First-principles data

1. Ba₂Cu₄Zn₅ (space group C2/m, No. 12), point defect Pt_Cu (next to 2 Cu and 4 Zn), 25% Pt: LDA DOS near E_F (about ±0.4 eV) 0.425 states/eV per atom
2. Y₄Pd₃Cu (space group Pmm2, No. 25), neutral point defect Pd_Cu, 32-atom cell: LDA DOS near E_F (about ±0.4 eV) 0.675 states/eV per atom
3. AsS (space group C2/m, No. 12): optPBE-vdW (remark: doubtful: it relaxed to a cell whose proportions differ from the given one's by over 8%) DOS near E_F (about ±0.4 eV) 0.068 states/eV per atom
4. Ir6InAl (space group P4/mmm), neutral In vacancy, 32-atom cell: r2SCAN DOS near E_F (about ±0.4 eV) 0.930 states/eV per atom
5. Ti2MoS6, sheet: SCAN (remark: doubtful: the average over energy may be far from the value at the Fermi level itself, and can even change the other way) DOS near E_F (about ±0.4 eV) 0.582 states/eV per atom
6. MgRu₂Ge₂ (space group I4/mmm, No. 139), point defect Mn_Ru, 1 in 10: r2SCAN+rVV10 DOS near E_F (about ±0.4 eV) 0.405 states/eV per atom, DOS spin polarization near E_F -8.23 %, net μ_spin per cell 3.364 μB, maximum atom-resolved spin moment 3.640 μB
7. Sc₅Ti₃N₈ (space group R3̄m, No. 166), neutral point defect V_N (next to 4 Sc and 2 Ti), 32-atom cell: PBEsol DOS near E_F (about ±0.4 eV) 0.284 states/eV per atom
8. Zr3Ti3NbN7 (space group Cm), H substituting for N (site 1 of 7), 1 in 21: r2SCAN+rVV10 DOS near E_F (about ±0.4 eV) 0.384 states/eV per atom
9. La₂Sc₃ (space group R3̄m, No. 166): TM DOS near E_F (about ±0.4 eV) 1.430 states/eV per atom
10. V₆MoAl (space group Amm2, No. 38), point defect Si_Al, 1 in 4: HISS DOS near E_F (about ±0.4 eV) 0.671 states/eV per atom
11. MgPtPdAg (space group Pmmm, No. 47), neutral point defect Pd_Pt, 32-atom cell: SOGGA11 DOS near E_F (about ±0.4 eV) 0.412 states/eV per atom
12. rock-salt ScS (space group Fm3̄m, No. 225), point defect Hf_Sc, 1 in 16: r2SCAN+SOC DOS near E_F (about ±0.4 eV) 0.542 states/eV per atom
13. Au₃Ag₅In₄ (space group P3m1, No. 156), neutral point defect V_Ag (next to 9 Ag and 3 In), 48-atom cell: r2SCAN DOS near E_F (about ±0.4 eV) 0.286 states/eV per atom
14. Ca₂Ir₅B₄ (space group Fmmm, No. 69), point defect Cu_Ir (site 3 of 3), 1 in 15: r2SCAN DOS near E_F (about ±0.4 eV) 0.200 states/eV per atom
15. CaLa₂In₉ (space group P4/mmm, No. 123): r2SCAN DOS near E_F (about ±0.4 eV) 0.485 states/eV per atom
16. Pd₃Au₁₂In (space group P4/mmm, No. 123), neutral point defect V_Au (site 4 of 5), 32-atom cell: PBEsol DOS near E_F (about ±0.4 eV) 0.345 states/eV per atom